Sr₂ZrMnO₆ [Fm-3m] by optB86b-vdW+U (remark: not the ground state) → maximum site-projected spin moment 2.942 μ_B
Fe₈Al₂Si [C2/m], (100) facet, 15.0 Å film by DFT (PBEsol) → work function 4.17 eV
Ba₃Ag₂Sn₂ [C2/m], (010) facet, 4.9 Å film by r2SCAN meta-GGA → work function 1.60 eV
2H-niobium disulfide by rVV10 (remark: doubtful: the cells may differ in a second way, such as a distortion that only some of them made, so their differences needn't come from the stated change) → density of states within about 0.4 eV of the Fermi energy 0.732 states/eV per atom
MgTl2SnTe4 [I-42m], Al substituting for Sn, 1 in 4 by rev-vdW-DF2 (remark: doubtful: it includes the strain energy of another functional's geometry) → substitutional energy -0.29 eV
Fe₃Te₄ [R-3] by r2SCAN meta-GGA → a-axis length 10.04 Å, lattice constant c 11.24 Å
Ge2STe [P21/m] by HSE06 hybrid DFT → calculated lowest direct bandgap 1.159 eV
copper aluminum ditelluride (CuAlTe₂) [I-42d], Be_Al, 1 in 8 by r2SCAN meta-GGA → a-axis length 6.025 Å, lattice constant c 11.89 Å, average distance from the impurity site to the 4 nearest atoms 2.482 Å, ΔV_atom/V_atom -1.661 %
Na₄AgI₅ [R-3m], (11-20) facet, 8.9 Å film by r2SCAN+rVV10 → surface energy γ 0.30 J m⁻²
Ta3WMo [C2/m], (100) surface, 13.1 Å film by r2SCAN+SOC → density of states within about 0.2 eV of the Fermi energy 0.930 states/eV per atom
ErIr₂Si₂ [I4/mmm], (100) facet, 4.0 Å film by r2SCAN meta-GGA (remark: doubtful) → work function 4.55 eV
TaSn₃S₈ [P-3m1], Vac_S[0] (site 1 of 4), 36-atom cell, from the pure elements by HSE06+D3(BJ) (remark: doubtful: it includes the strain energy of another functional's geometry) → defect formation energy 2.92 eV
Zr₃Ti₃CoSe₂ [P-62m] by r2SCAN meta-GGA → a-axis length 7.154 Å, lattice constant c 3.509 Å, mass density 6.771 g cm⁻³, average nearest-neighbour interatomic distance 2.631 Å, average distance d_avg from Se to the 9 nearest atoms 2.785 Å
TiNiAl5 [P4/mmm], Ag substituting for Ni, 1 in 4 by DFT (PBEsol) → substitutional energy 2.24 eV
hafnium disilicide (HfSi₂) [C2/c], Sn_Si (next to 4 Hf and 4 Si), 1 in 20 by r2SCAN meta-GGA → a-axis length 3.685 Å, lattice constant b 14.67 Å, lattice constant c 3.662 Å, average distance from the impurity site to the 8 nearest atoms 2.789 Å, ΔV_atom/V_atom 1.861 %
Na₃Sr₃P₂Sb [P31m], Si_P, 1 in 6 by DFT (PBEsol) → calculated max. energy gap near E_F 0.754 eV, calculated highest occupied to lowest unoccupied eigenvalue gap 0.000 eV
TaAl₂C₂ [P6₃/mmc], Vac_C[0], 40-atom cell, from the pure elements by DFT (PBEsol) → defect formation energy 1.00 eV
Cu₅Zn₆ [Immm], (001) facet, 11.3 Å film by r2SCAN meta-GGA → density of states within about 0.2 eV of the Fermi energy 0.277 states/eV per atom
RbKAg₂Te₂ [P-3m1], (11-20) facet, 11.8 Å film by HSE12s → electron affinity (EA) 2.79 eV
Zr₂Pd₄ZnAl [P-3m1], Vac_Al[0], 72-atom cell, from the pure elements by MACE-MPA-0 (machine-learned potential) → defect formation energy 2.50 eV
Zr₃CoGe₂ [Pnma], (100) facet, 10.6 Å film by HSEsol → work function 4.10 eV
CaCo6As4 [P-6m2], Rh substituting for Co (11-fold site), 1 in 18 by r2SCAN meta-GGA → substitutional energy -0.70 eV
chalcopyrite magnesium silicon phosphide, Nb_Si, 1 in 10 by GAM → substitutional energy 1.66 eV
SrCa₅Mg₄ [P4/mmm], (110) facet, 11.1 Å film by DFT (PBEsol) → work function 3.04 eV
Pt7Sn [Fm-3m], Ni substituting for Pt (next to 12 Pt), 1 in 28 by PBEsol+DMFT → largest screened d-shell local moment in the paramagnetic phase 0.535 μ_B, maximum equal-time d-shell moment 1.062 μ_B
Ca4PtAu, (101) film, about 12 Å thick ({111} on the underlying cubic axes) by HSEsol+SOC → density of states within about 0.2 eV of the Fermi energy 0.308 states/eV per atom
CoSn2 [I4/mcm] by SCAN+rVV10 → density of states within about 0.4 eV of the Fermi energy 0.487 states/eV per atom
Mg₁₄YSc [P4/mmm], Hᵢ[0], 64-atom cell, from the pure elements by DFT (PBEsol) → defect formation energy -0.26 eV
BaMgPtGe₂ [I-4m2] by SevenNet-0 (machine-learned potential) → minimum optical phonon frequency ω_min at the Γ point (imaginary modes negative) 16.29 cm⁻¹
tetragonal red lead, Au_Pb (3-fold site), 1 in 12 by r2SCAN meta-GGA → calculated max. energy gap near E_F 1.304 eV, calculated highest occupied to lowest unoccupied eigenvalue gap 0.000 eV [measured: undoped Pb3O4 (red lead, P42/mbc): band gap = 2.25 eV]
LaYAuSi₃ [Fmmm], Ca_La, 1 in 4 by AM05 → density of states within about 0.4 eV of the Fermi energy 0.360 states/eV per atom
SrCaPd₄In₂ [P-6m2], Ca_Sr[0], 32-atom cell by HISS → density of states within about 0.4 eV of the Fermi energy 0.387 states/eV per atom